Calculated properties

WC gives WNi4Cu (space group F-43m) a density of states within about 0.2 eV of the Fermi level of 0.937 states/eV per atom. optB86b-vdW predicts that Ti4GaSi (space group I422) has a density of states within about 0.2 eV of the Fermi level of 0.855 states/eV per atom. DFT-LDA predicts that HfAg5 (space group P4/mmm) has a density of states within about 0.2 eV of the Fermi level of 0.502 states/eV per atom. GGA-PBEsol gives Pt2ZnGa2 (space group P-3m1) a density of states within about 0.2 eV of the Fermi level of 0.289 states/eV per atom, a shear modulus (Hill average) of 49.23 GPa, a Young's modulus (Hill average) of 133.7 GPa, an elastic constant C11 of 215.1 GPa, an elastic constant C12 of 116.9 GPa and an elastic constant C13 of 123.5 GPa. HSE06 hybrid DFT predicts that NbAgCo3Ni (space group R3m) (+1.5% biaxial strain in the (0001) plane) (remark: doubtful: the cells may be in different spin or electronic states, so their differences needn't come from the stated change) has a density of states within about 0.2 eV of the Fermi level of 0.238 states/eV per atom, a spin polarisation near the Fermi level of 19.43 %, a largest spin moment on one atom of 2.050 μB, an energy relative to the unstrained cell of -29.09 meV/atom and a mean in-plane stress, positive in tension of -1.655 GPa. r2SCAN meta-GGA predicts that In4NSb3 (space group P3m1) has a density of states within about 0.2 eV of the Fermi level of 0.164 states/eV per atom. GGA-PBEsol predicts that La2Pd2O3N (space group Fmmm) has a density of states within about 0.2 eV of the Fermi level of 0.279 states/eV per atom, a shear modulus (Hill average) of 63.61 GPa, a Young's modulus (Hill average) of 168.2 GPa, a Poisson's ratio (Hill average) of 0.322, a longitudinal speed of sound in a polycrystal of 5.429 km/s and a transverse speed of sound in a polycrystal of 2.779 km/s. DFT-LDA gives Ti2Os (space group P-3m1) a density of states within about 0.2 eV of the Fermi level of 1.292 states/eV per atom, a largest spin moment on one atom of 0.000 μB and a spin polarisation near the Fermi level of 0.06 %.